According to r2SCAN+rVV10, Na3CePu3S8 (R-3m) has a calculated energy gap of 0.27 eV.
At the DFT-r2SCAN level, LiMgCl3 (C2/m) shows an electron density-of-states effective mass of 0.43 m₀, an effective density of states in the conduction band at 300 K of 7.1e+18 per cm³, a spacing of the two lowest CBs of 1.22 eV, a valence-band hole effective mass of 2.3 m₀, a hole DOS mass mdh of 4.7 m₀ and a Nv at 300 K of 2.6e+20 per cm³.
At the r2SCAN+rVV10 level, K2HgSiTe4 (I-42m) shows an electron band mass of 0.33 m₀.
According to r2SCAN+rVV10, Y5Sn2Sb2 (Cmce) has an elastic tensor component C44 of 34.3 GPa, an elastic tensor component C55 of 43.4 GPa and an elastic tensor component C66 of 15.7 GPa.
At the DFT-r2SCAN level, Ni15SnGe4 (P4/mmm) shows a total spin magnetization with SOC of 0.49 μB per formula unit.
At the DFT-r2SCAN level, CaYPd2 (Fm-3m) shows a shear elastic modulus of 30.7 GPa, a modulus of elasticity of 81.6 GPa, a Poisson ratio (ν) of 0.33, a density of 6.67 g/cc, a bulk modulus of 79.3 GPa and a universal anisotropy factor AU of 0.03.
At the DFT-r2SCAN level, CuGaAl6 (P4/mmm) shows an average atomic basin volume of copper from Bader analysis of 17.2 Å³, an average atomic basin volume of gallium from Bader analysis of 20.0 Å³ and an average atomic basin volume of aluminum from Bader analysis of 14.3 Å³.
At the DFT-r2SCAN level, TaNb12Bi3 (Pmmm) shows an average atomic basin volume of tantalum from Bader analysis of 19.6 Å³, an average atomic basin volume of niobium from Bader analysis of 17.6 Å³ and an average atomic basin volume of bismuth from Bader analysis of 24.4 Å³.
According to DFT-r2SCAN, FeCr2SeS3 (Cm) has a first-neighbor distance r(Cr–S) of 2.36 Å, a first-neighbor distance r(Fe–S) of 2.42 Å and a first-neighbor distance r(Cr–Se) of 2.52 Å.
At the DFT-r2SCAN level, Ni2Ge (P63/mmc) shows a ratio of absorption cross-section to particle volume for a small sphere suspended in water at wavelengths of 400 to 700 nm of 20 μm²/μm³ and a ratio of absorption cross-section to particle volume for a small sphere suspended in water at wavelengths of 700 to 1350 nm of 6.6 μm²/μm³.
At the DFT-r2SCAN level, Co4CuAl5 (P4/mmm) shows a K0 of 169 GPa.
According to r2SCAN+rVV10, TlRe3Se4Cl2 (P-1) has an energy offset between the first and second valence bands of 0.00 eV.